First-principles data

Calculations on neutral interstitial Cu (Cu_i) in Zr3NiCu2Al3 (P31m) (vs. pure elements, 27 atoms/cell) with LDA (remark: doubtful: it includes the strain energy of another functional's geometry) yield an E_form of 2.0 eV.

With rev-vdW-DF2, we obtain for SnGeSSe (Pm) a theoretical widest gap in the density of states around EF of 0.563 eV and a theoretical highest occupied to lowest unoccupied eigenvalue gap of 0.563 eV.

Calculations on the (11-20) surface of BaAuO2 (P63/mmc) (film 10.5 angstroms in thickness) with r²SCAN+D3(BJ) yield a surface energy per unit area of 0.5 J/m^2.

Calculations on a substitutional N impurity at the P site (N_P) in B4PAs2Sb (Pmm2) (1/8 substitution) with r2SCAN yield a substitution energy E_sub of 2.6 eV.

With r2SCAN, we obtain for the (010) surface of BaSI (C2/m) (film 6.4 angstroms in thickness) an E_vac − E_VBM of 4.8 eV.

With r²SCAN+D3(BJ), we obtain for Pt4Se5STe2 (P1) a N(E) within ~0.4 eV of EF of 0.255 states/eV per atom and an alloy formation enthalpy from the Cm parent compounds Pt2Se3Te and Pt2S3Te of 5.697 meV per atom.

With LDA, we obtain for GeSbTe3 (R3m) a theoretical energy band gap of 0.0 eV.

Calculations on a thin (111)-oriented layer of NbW (around 7 angstroms thick, outermost niobium swapped out for molybdenum) with AM05 yield a N(E) within ~0.2 eV of EF of 0.918 states/eV per atom.

With rev-vdW-DF2, we obtain for a substitutional Si impurity at the C site (Si_C) in MgHf2C (R-3m) (1/13 substitution) a N(E) within ~0.4 eV of EF of 0.438 states/eV per atom.

Calculations on a substitutional Zn impurity at the In site (Zn_In) in L21 HfAu2In (1/8 substitution) with r²SCAN+SOC (remark: doubtful: it includes the strain energy of another functional's geometry) yield a substitution energy E_sub of -0.3 eV.

Calculations on the (100) surface of Ba5SSe4 (Immm) (film 4.6 angstroms in thickness) with HISS yield a theoretical minimum direct band gap of 3.474 eV.

With DD-r²SCANH, we obtain for a neutral H monovacancy (V_H) (6-fold site) in Rb5H3Cl2 (C2/m) (supercell size: 30 atoms) a theoretical widest gap in the density of states around EF of 2.891 eV, a theoretical highest occupied to lowest unoccupied eigenvalue gap of 2.776 eV, a net magnetic moment of the simulation cell (spin only) of 1 μB and a maximum local spin moment of 0.018 μB.

Calculations on the (110) surface of CaSn2S3 (I4/mmm) (film 5.7 angstroms in thickness) with r²SCAN+SOC yield a conduction band minimum below the vacuum level of 2.5 eV.

With r²SCAN+D3(BJ), we obtain for a neutral interstitial Li atom (Li_i) in SiTe2 (C2/c) (36-atom cell, Te-rich growth conditions) (remark: doubtful) an E_form of -1.3 eV.

Calculations on a neutral Al monovacancy (V_Al) (next to 4 P) in Al3B2P3As2 (R3m) (vs. pure elements, 70 atoms/cell) with MACE-MPA-0 (machine-learned potential) yield an E_form of 2.4 eV.

With PET-OMat-S (machine-learned potential), we obtain for a substitutional Bi impurity at the Ba site (Bi_Ba) (site 2 of 2) in 9R-BaRuO3 (1/6 substitution) a substitution energy E_sub of 4.4 eV.

With MACE-MPA-0 (machine-learned potential), we obtain for neutral Al on the Cu site (Al_Cu) in Pt3AgCu2Al2 (Pmmm) (vs. pure elements, 32 atoms/cell) an E_form of -1.1 eV.

Calculations on Si substituting for Sn (site 1 of 3) in Sn3Ge7C2 (Cm) (1 in 9) with LDA yield a N(E) within ~0.4 eV of EF of 0.171 states/eV per atom.

With SCAN, we obtain for the (110) surface of TlCl (Fm-3m) (film 11.2 angstroms in thickness) (remark: doubtful: it includes the strain energy of another functional's geometry) a surface energy per unit area of 0.2 J/m^2.

Calculations on an isolated sheet of In3SeF7 with HSE06 yield a theoretical widest gap in the density of states around EF of 4.331 eV and a theoretical highest occupied to lowest unoccupied eigenvalue gap of 4.331 eV.

With EAM (force field), we obtain for the (001) surface of Ag3Al (C2/c) (film 7.0 angstroms in thickness) a surface energy per unit area of 0.9 J/m^2.

With r2SCAN, we obtain for a substitutional Fe impurity at the Cr site (Fe_Cr) in CrHfCN (Cm) (1/8 substitution) (remark: doubtful) a net magnetic moment of the simulation cell (spin only) of 2 μB and a maximum local spin moment of 2.396 μB.

Calculations on a neutral Rb monovacancy (V_Rb) in RbNaMg2P2 (P4mm) (supercell size: 24 atoms) with PBEsol (remark: doubtful) yield a net magnetic moment of the simulation cell (spin only) of 0.407 μB and a maximum local spin moment of 0.044 μB.

Calculations on K2RuBr6 (C2/m) with HSE06 yield a unit-cell parameter a of 12.57 angstrom, a lattice constant b of 7.550 angstrom, a unit cell dimension c of 7.691 angstrom, a calculated density of 3.762 g cm⁻³, an average nearest-neighbor distance ⟨dNN⟩ of 2.692 angstrom and a β angle of the conventional unit cell of 127.2 °.

With r2SCAN, we obtain for Sb substituting for Ge in Ag2GeSSe2 (Cmc21) (1 in 6) a substitution energy E_sub of 0.7 eV.

Calculations on SrMg2PtGa (I4mm) with SevenNet-0 (machine-learned potential) (remark: without LO-TO splitting) yield a maximum zone-center phonon frequency (no LO-TO splitting) of 228 cm⁻¹.

With SevenNet-0 (machine-learned potential), we obtain for ZrNb3Ti2Ge4 (Amm2) a bulk modulus B0 of 154 GPa.

Calculations on a substitutional vanadium impurity at the Mo site in beta-HfMo2O8 (C2/c) (1/8 substitution) with PBEsol yield a net magnetic moment of the simulation cell (spin only) of 1 μB and a maximum local spin moment of 0.448 μB.

Calculations on TaV2Ni6Zn3 (Cmmm) with HSE06 yield a ΔEf of -0.2 eV atom⁻¹.

With HSE06, we obtain for a neutral Cd vacancy (site 1 of 2) in YCd2BiO6 (R3) (40-atom cell, from the pure elements) (remark: doubtful: it includes the strain energy of another functional's geometry) an E_form of 6.5 eV.

Calculations on the (11-20) surface of Be6NiZn (R-3m) (film 3.7 angstroms in thickness) with HSE06 (remark: doubtful: it includes the strain energy of another functional's geometry) yield a surface energy per unit area of 1.7 J/m^2.

With HSE12, we obtain for the (010) surface of NaC (Immm) (film 10.8 angstroms in thickness) an E_vac − E_VBM of 6.3 eV.